Task: estimate the r2SCAN result for tetragonal Ga1 Ir2 Mo1 Rh4 (No. 123).
Answer: density ρ 14.24 g cm⁻³, mean nearest-neighbour distance 2.683 angstrom, cell length a 5.407 angstrom, c 3.837 angstrom, average distance from Rh to its 12 nearest neighbors 2.707 angstrom and average distance from Ir to its 12 nearest neighbors 2.707 angstrom

Task: estimate the LDA result for the point defect Bi_Sn (site 3 of 6) in monoclinic ordered Si₀.₅Sn₀.₅ (No. 6) (1/12 substitution) (remark: doubtful: it includes the strain energy of another functional's geometry).
Answer: ΔE_sub 0.64 eV